Te substituting for As (site 2 of 5) in Al6As5Sb (P3m1) (1 in 20) was studied in MACE-MPA-0 (machine-learned potential), where its substitution energy E_sub equals 0.38 eV.
Arsenic at the germanium position (site 2 of 4) in Ge4Si3Sn (P3m1, #156) (1 out of 16) was studied in SevenNet-l3i5 (machine-learned potential), where its substitution energy E_sub equals 0.03 eV.
Sb substituting for Te in SnGeSTe (R3m) (1 in 7) was studied in PET-OMat-S (machine-learned potential), where its substitution energy E_sub equals 0.68 eV.
Within MACE-MPA-0 (machine-learned potential), aluminum at the silicon position (8-fold site) in CuSi2Zr (P4/nmm, #129) (1 out of 16) is found to have a substitution energy E_sub of 0.58 eV.
Within PBE+D3(BJ), P substituting for S (next to 2 Pt and 1 Ta) in TaPt3S2Se6 (Pm) (1 in 6) (remark: doubtful) is found to have a substitution energy E_sub of 0.66 eV.
Within LDA, hafnium at the zirconium position in Cl3Zr (P6_3/mcm, #193) (1 out of 6) (remark: doubtful: it includes the strain energy of another functional's geometry) is found to have a substitution energy E_sub of 0.21 eV.
Within LAK, boron at the carbon position (next to 4 Si) in C2SiW (P3m1, #156) (1 out of 16) (remark: doubtful: it includes the strain energy of another functional's geometry) is found to have a substitution energy E_sub of 1.09 eV.
Phosphorus at the arsenic position in rock-salt AsY (1 out of 16) was studied in r2SCAN, where its substitution energy E_sub equals -0.05 eV.
Zinc at the gallium position in AlGaMo6 (Pm-3, #200) (1 out of 4) was studied in PET-OMAD-S (machine-learned potential), where its substitution energy E_sub equals 0.85 eV.
Magnesium at the indium position in AlGaInO6Sc (R3, #146) (1 out of 4) was studied in PBEsol, where its substitution energy E_sub equals -0.44 eV.
Within PBEsol, bismuth at the niobium position in C4NbTaW2 (P3m1, #156) (1 out of 4) is found to have a substitution energy E_sub of 7.74 eV.
Within PBEsol, chlorine at the oxygen position in α-Cr2O3 (1 out of 24) is found to have a substitution energy E_sub of 4.79 eV.
Tantalum at the molybdenum position in cubic Laves phase Mo2Zr (1 out of 16) was studied in AM05 (remark: doubtful: it includes the strain energy of another functional's geometry), where its substitution energy E_sub equals 0.01 eV.
Within MACE-MPA-0 (machine-learned potential), vanadium at the tungsten position in Al6TiW (P4/mmm, #123) (1 out of 4) is found to have a substitution energy E_sub of -0.32 eV.
Sn substituting for Bi in rhombohedral BiFeO3 (R3c) (1 in 6) was studied in PBEsol, where its substitution energy E_sub equals -0.05 eV.
Ag substituting for Au in AuInTe2 (R3m) (1 in 7) was studied in PBEsol, where its substitution energy E_sub equals -0.07 eV.
Within PBE, bismuth at the zirconium position (site 1 of 2) in GeO8SiZr2 (I-4, #82) (1 out of 4) is found to have a substitution energy E_sub of 8.11 eV.
Bismuth at the silicon position (site 1 of 2) in IrPtSi2 (Pmn2_1, #31) (1 out of 16) was studied in PBE, where its substitution energy E_sub equals 2.94 eV.
Tellurium at the phosphorus position in AsBaCa2P (P4mm, #99) (1 out of 6) was studied in WC (remark: doubtful: it includes the strain energy of another functional's geometry), where its substitution energy E_sub equals 0.36 eV.
Within PBE, scandium at the hafnium position in MoSi2-type CuHf2 (1 out of 18) is found to have a substitution energy E_sub of 0.04 eV.
Vanadium at the tungsten position in SeTeW (P6_3mc, #186) (-1.5% biaxial strain in the (0001) plane, 1/8 doping) was studied in PBE (remark: doubtful: it includes the strain energy of another functional's geometry), where its substitution energy E_sub equals -0.38 eV.
Tin at the lithium position in Heusler Ag2InLi (Fm-3m, #225) (1 out of 8) was studied in PBE (remark: doubtful: it includes the strain energy of another functional's geometry), where its substitution energy E_sub equals 1.05 eV.
Within MACE-MPA-0 (machine-learned potential), magnesium at the lithium position in Ba3H12Li2Na2Sr (P-4m2, #115) (1 out of 4) is found to have a substitution energy E_sub of 0.37 eV.
Within PBE, gallium at the aluminum position (3-fold site) in Al2NP (P3m1, #156) (1 in every 18, with -0.5% equibiaxial strain parallel to (0001) in the ordered crystal's frame) (remark: doubtful: it includes the strain energy of another functional's geometry) is found to have a substitution energy E_sub of 1.21 eV.
Aluminum at the lead position in MgPbSeTe (R3m, #160) (1 out of 7) was studied in PET-OMat-S (machine-learned potential), where its substitution energy E_sub equals 0.72 eV.
Zirconium at the yttrium position in Ge3Y (C2/c, #15) (1 out of 8) was studied in PET-MAD-S 1.6 (machine-learned potential), where its substitution energy E_sub equals 0.52 eV.
Antimony at the germanium position in CGe2Si (P-4m2, #115) (1 out of 16) was studied in r2SCAN, where its substitution energy E_sub equals 1.22 eV.
Within PBEsol, phosphorus at the germanium position in CGeSi2 (P3m1, #156) (1 out of 9) is found to have a substitution energy E_sub of -0.77 eV.
Within PET-OMAD-S (machine-learned potential), molybdenum at the tantalum position in C4Nb3Ta (Pmm2, #25) (1 out of 4) is found to have a substitution energy E_sub of 1.18 eV.
Within MS2, lead at the indium position (site 3 of 3) in As2In5P3 (Cm, #8) (1 out of 15) (remark: doubtful: it includes the strain energy of another functional's geometry) is found to have a substitution energy E_sub of 1.50 eV.
C substituting for N in WMoN2 (P63/mmc) (1 in 16) was studied in PBE (remark: doubtful: it includes the strain energy of another functional's geometry), where its substitution energy E_sub equals 0.37 eV.
Within r²SCAN+D3(BJ), S substituting for C in rock-salt HfC (Fm-3m) (1 in 27) is found to have a substitution energy E_sub of -1.01 eV.